Calculated properties

formula & symmetry & case & observed & method & remark & result \\
\hline
wurtzite CdO & - & (10-10) surface plane, 12.6-Å-thick slab & CdO (Fm-3m): mean surface energy 0.5 J/m² (rough surface enthalpy from heat of dissolution of powder, heat of solution calorimetry) & MS-PBEl & doubtful: it includes the strain energy of another functional's geometry & surface energy 0.7 J/m2 \\
vanadium gallium oxide (V₃GaO₈) & P1 & P_O (site 6 of 8), 1 in every 24 substituted & - & rMS-RPBEl & doubtful: the cells may differ in a second way, such as a distortion that only some of them made, so their differences needn't come from the stated change & largest spin moment on one atom 1.298 μB \\
CuGe2As3 & Cc & - & - & PET-OMAD-S (machine-learned potential) & - & shear modulus (Hill average) 31.46 GPa; Young's modulus (Hill average) 81.79 GPa; Poisson's ratio (Hill average) 0.300; longitudinal speed of sound in a polycrystal 4.474 km/s; transverse speed of sound in a polycrystal 2.392 km/s; elastic Debye temperature 284.6 K \\
Nb₅Ru₃ intermetallic & P4/mmm & Nb_Ru⁰ (site 1 of 2), 32-site supercell, μ_Ru at the Ru-rich limit & - & r²SCAN & - & formation energy 0.0 eV \\
barium lead vanadium oxide (BaPb₃V₂O₈) & Amm2 & - & - & HSE06 & - & magnetic moment 0.1 μB/atom \\
AgPbSeF & P4/nmm & (101) surface, 11.2 Å film & - & optB88-vdW & doubtful: it includes the strain energy of another functional's geometry & surface energy 0.7 J/m2 \\
B-V2O5 & C2/c & - & V2O5 (Pmmn): band gap 2.34 eV & WC & - & calculated widest gap near the Fermi level 1.453 eV; calculated gap between filled and empty levels 1.453 eV \\
La₂RhSn₄ intermetallic & Amm2 & - & - & GGA-PBEsol & - & lowest optical phonon at the zone centre (negative if imaginary) 44.45 cm⁻¹ \\
ordered Cd₀.₂₅Zn₀.₇₅S₀.₂₅Te₀.₇₅ & Pm & Vac_S⁰ (next to 2 Cd and 2 Zn), 32-atom supercell, elemental reference states & - & r2SCAN+D3(BJ) & - & formation energy 3.6 eV \\
iron nickel phosphide (FeNi₅P) & P4/mmm & - & - & r2SCAN+SOC & - & magnetic moment 0.7 μB/atom \\
tin lead oxide (SnPb₃O₈) & Pm & - & - & sX-LDA & - & calculated band gap 0.6 eV \\
vanadium platinum carbide (V₅PtC₂) & Immm & - & - & MACE-MPA-0 (machine-learned potential) & - & volume 12 Å³/atom \\
Ta₆Mo₅Co intermetallic & Immm & (001) surface plane, 13.5-Å-thick slab & - & r²SCAN & - & density of states within about 0.2 eV of the Fermi level 0.775 states/eV per atom \\
Sb₂SSeTe & Pm & - & - & rev-vdW-DF2 & - & formation energy -0.3 eV/atom \\
ordered Ba₀.₂₅Sr₀.₇₅Se₀.₇₅Te₀.₂₅ & Immm & - & - & HSE06 & - & bulk modulus 39 GPa \\
KAsF6 & C2/m & (010) surface, 11.5 Å film & - & HISS & - & calculated smallest direct gap 9.606 eV \\